Calculated properties

We ran r²SCAN on an O atom (bonded to 2 In, 1 Ga and 1 Zn; 3.43 Å from the defect) at an O vacancy holding one H (charge +1; as H on metal; the missing O was bonded to 1 In, 1 Ga and 1 Zn; nearest metals Zn at 2.0 Å, Ga at 2.0 Å, In at 2.5 Å, Ga at 2.7 Å and Ga at 3.1 Å) in InGaZnO4 with an amorphous structure (remark: such values missed their lab check; a learned potential made the glass; the sign means little, as η is near 1) and found that its NQCC C_Q for ¹⁷O is 0.57 MHz and its quadrupole asymmetry parameter η is 0.90.

We ran HSE06-D3(BJ)//r²SCAN+rVV10 with a ωB97M-V cluster correction on the etch step (*O)SiF3 + PF5(g) → *OPF4 + SiF4(g) (PF5 breaking the last Si-O back bond; once the site has reacted with 2 HF) on OH-terminated amorphous SiO2 (4.1 OH nm⁻²) (at the Si that starts bonded to F at 1.56, F at 1.57, F at 1.57 and O at 1.60 Å, whose 1.60 Å bond breaks, 1.45 nm² cell) (remark: r2SCAN+rVV10 missed its lab check on barriers; one patch of a glass that a learned potential made; one site of one small amorphous model; the surface is metastable, as it has a lower form) and found that its forward barrier from the adsorbed state is 1.26 eV, its transition-state energy relative to the separated reactants is 0.91 eV, its Ea,rev (from adsorbed products) is 1.07 eV and its overall energy barrier (largest increase from any state to a subsequent one, including desorption) is 1.26 eV.